DFT results

crystal  space group  case  theory  remark  result
InAl3P4  P-43m, no. 215  Au_{Al} center, an ordered alloy  r2SCAN with HSE06 band edges  such peaks were too low in GaN  emission peak if radiative (electron capture at charge 0) 1.20 eV
cubic dysprosia  -  Ba_{Dy} center, on the 8a site with 6 O neighbours at a mean 2.28 Å  r2SCAN with HSE06 band edges + a polaron self-interaction correction  a charge may not be stable; such peaks were too low in GaN; this method missed its lab check on levels  emission peak if radiative (electron capture at charge 0) 3.22 eV
zinc selenide  -  Mo_{Zn} center  r2SCAN with HSE06 band edges  such peaks were too low in GaN  emission peak if radiative (electron capture at charge +2) 1.16 eV
GaAlSb2  P-4m2  interstitial Ti, an ordered alloy  r2SCAN+rVV10 with HSE06 band edges  a lower state may be missing; a charge may not be stable; such peaks were too low in GaN  emission peak if radiative (electron capture at charge +2) 0.85 eV
inverse spinel zinc orthostannate  P4122, no. 91  Ni_{Sn} center  r2SCAN with HSE06 band edges  such peaks were too low in GaN; this method missed its lab check on levels  emission peak if radiative (hole capture at charge -1) 1.43 eV
zinc-blende cadmium sulphide  -  Rh_{Cd} center  r2SCAN with HSE06 band edges  such peaks were too low in GaN  emission peak if radiative (electron capture at charge +1) 1.04 eV
Ga3AlP4  P-43m, no. 215  Nb_{Al} center, an ordered alloy  r2SCAN with HSE06 band edges  such peaks were too low in GaN  emission peak if radiative (electron capture at charge +1) 1.46 eV
ferroelectric lithium tantalate  R3c, no. 161  Rh_{Li} center  r2SCAN with HSE06 band edges  such peaks were too low in GaN  emission peak if radiative (hole capture at charge 0) 2.47 eV
Ga7AlAs8  F-43m, no. 216  Pt_{Ga} center, an ordered alloy, on the 4a site with 4 As neighbours at a mean 2.46 Å  r2SCAN with HSE06 band edges  such peaks were too low in GaN  emission peak if radiative (hole capture at charge -1) 0.75 eV
Mg3CdTe4  P-43m, no. 215  Pt_{i} center, an ordered alloy  r2SCAN+rVV10 with HSE06 band edges  a lower state may be missing; such peaks were too low in GaN  emission peak if radiative (electron capture at charge +1) 1.67 eV
MgAl2O4 spinel  Fd-3m  Si on O's site  r2SCAN with HSE06 band edges  an unsure finite-size correction; such peaks were too low in GaN  emission peak if radiative (hole capture at charge +3) 2.00 eV
Ge4SeS3  P-1, no. 2  Sn_{S} center, an ordered alloy, on the 2i site with 3 Ge neighbours at a mean 2.43 Å  r2SCAN+rVV10 with HSE06 band edges  a charge may not be stable; such peaks were too low in GaN  emission peak if radiative (hole capture at charge -1) 0.57 eV